Calculated properties

Within EV93, the (010) surface of La3RuSn in P21/m (10.9 Å film) is found to have a work function of 1.85 eV.
Within DFT-LDA, the (11-20) face of MgSc₂Se in R-3m, #166 (5.4 Å thin film) is found to have a density of states within about 0.2 eV of the Fermi level of 1.136 states/eV per atom.
La₂Pd₄AgSb₃ in C222, #21 was studied in r²SCAN+SOC, where its density of states within about 0.4 eV of the Fermi level equals 0.394 states/eV per atom.
Within GGA-PBEsol, the (110) face of Nb₂CrMn in Fm-3m, #225 (4.3 Å thin film) is found to have a surface energy of 2.71 J/m².
A neutral Br vacancy (4-fold site) in Na2HgBr4 in Cmmm (28-atom cell, from the pure elements) was studied in rMS-RPBEl (remark: doubtful: it includes the strain energy of another functional's geometry), where its formation energy equals 1.81 eV.
Nb₃Te₅Se in Cm, #8 was studied in DFT-LDA, where its volume equals 24.4 Å³ per atom.
Within DFT-LDA, Rh substituting for Bi (site 2 of 2) in SrBi2O4 in C2/m (1 in 8) is found to have a calculated gap between filled and empty levels of 0.281 eV.
Substitutional cobalt on the iron site (site 1 of 4) in Sc₃Fe₈Ga in Cm, #8 (1/24 substitution) was studied in r²SCAN, where its density of states within about 0.4 eV of the Fermi level equals 0.695 states/eV per atom, its spin polarisation near the Fermi level equals -36.06 %, its net spin moment of the cell equals 47.15 μB and its largest spin moment on one atom equals 2.566 μB.
As substituting for S (next to 1 Mo and 2 Nb) in Nb2MoVS8 in Pmm2 (6.25% As) was studied in HSE06+D3(BJ) (remark: doubtful: the cells may be in different spin or electronic states, so their differences needn't come from the stated change), where its net spin moment of the cell equals 5 μB.
Within r²SCAN, BaAg2VS4 in I222 is found to have a net magnetic moment of 0.13 μB per atom.
Within r²SCAN, neutral titanium on the zirconium site (4-fold site) in Zr₂TiN₂ in C2/m, #12 (30 atoms per supercell, pure elements as reference) is found to have a formation energy of 0.25 eV.
Within HSE, Eu₂O₂S in P-3m1, #164 is found to have a largest spin moment on one atom of 5.963 μB.